tetragonal MoPd2 in No. 139, neutral O_i, 27-site supercell, μ_Pd at the Pd-rich limit by DFT-r2SCAN → energy of formation -0.6 eV
monoclinic SnSi4C in No. 8, neutral V_Sn (next to 4 Si), vs. pure elements, 36 atoms/cell by DFT-PBEsol → energy of formation 0.7 eV
rhombohedral La8PtAs3Te4 in No. 166, neutral Te_i, vs. pure elements, 32 atoms/cell by DFT-PBEsol → energy of formation -1.3 eV
TiVCSi in Pmm2, neutral C interstitial, 32-atom cell, from the pure elements by MACE-MPA-0 (machine-learned potential) → energy of formation 0.6 eV